First-principles data

Crystal	Space group	System	Theory	a_iso(⁷Li) [MHz]	Axial component b of the ⁷Li hyperfine tensor (A∥ = A_iso + 2b) [MHz]	⁷Li quadrupolar coupling constant C_Q [MHz]	Voronoi spin population of the atom [electrons]
β-gallia	C2/m	vacancy–Li complex (V_O–Li_Ga), charge +1, spin 1/2, on the Ga site with 4 O at a mean 1.84 Å and the O site with 3 Ga at a mean 1.91 Å, about C1 symmetry, nucleus: Li with 3 O at 1.76 to 1.87 Å, part of the defect, 1.87 Å from the atom with the most spin	PBEsol on HSE06 geometries	-2.95	2.34	-0.42	-0.003